crystal, symmetry, system, method, remark, result
In3Al3PAs5, R3, "neutral In vacancy, 24-atom cell", r2SCANh, "doubtful: the moment doesn't fit the electron count, so bands are partly filled on this k-mesh", calculated maximum gap around the Fermi energy 0.790 eV; calculated E_gap (HOMO-LUMO) 0.000 eV; net spin magnetic moment per cell 2 Bohr magnetons; largest on-site spin moment 0.447 Bohr magnetons
NiO2, P63mc, -, HSEsol, -, calculated E_gap 2.60 eV
AuCs₅O₂Te, "P4/mmm, #123", -, DFT-r2SCAN, doubtful, harmonic mean of the directional hole effective masses 1.890 m0
Co₅Nb, "F4̄3m, #216", "tantalum substitutional on niobium (Ta_Nb), 1 in 4", DFT-PBEsol, -, "near-Fermi-level density of states (DOS, window half-width ≈ 0.4 eV) 1.410 states/eV per atom; spin polarisation in the vicinity of the Fermi level -58.76 %; net spin magnetic moment per cell 21.13 Bohr magnetons; largest on-site spin moment 1.557 Bohr magnetons"
ordered Cd₀.₅Hg₀.₅C₂N₂Se₂, "P1, #1", "bismuth substitutional on selenium (Bi_Se), 1 in 8", r2SCAN+rVV10, -, net spin magnetic moment per cell 1 Bohr magnetons; largest on-site spin moment 0.202 Bohr magnetons
Y8Sb3Te4, C2/m, "S substituting for Te (site 3 of 3), 1 in 8", DFT-PBEsol, -, substitution energy E_sub -1.30 eV
NbScMg₂O₆, "R3, #146", "tin substitutional on niobium (Sn_Nb), 1 in 4", DFT-r2SCAN, -, unit-cell parameter a 5.212 angstrom; c 14.08 angstrom; average nearest-neighbor distance at the 6-coordinate dopant site 2.071 angstrom; volume change per atom 0.626 %
NaPd3Ge2, Imma, "Pt substituting for Pd (site 2 of 2), 1 in 18", DFT-r2SCAN, -, "near-Fermi-level density of states (DOS, window half-width ≈ 0.4 eV) 0.236 states/eV per atom"